## GeSiO4 [C2], at 12 GPa
PBE results
mean electron effective mass: 0.51 m_e

## monoclinic CdMnSeTe [Cm]
r2SCAN results
mean electron effective mass: 0.17 m_e

## trigonal Se$_{3}$TeW$_{2}$ [P3m1], uniaxial [11$\bar{2}$0] strain of -3%, laterally clamped
optB88-vdW results
remark: doubtful
mean electron effective mass: 0.51 m_e

## Sc3InAl2N6 [P3m1]
PBE results
mean electron effective mass: 0.42 m_e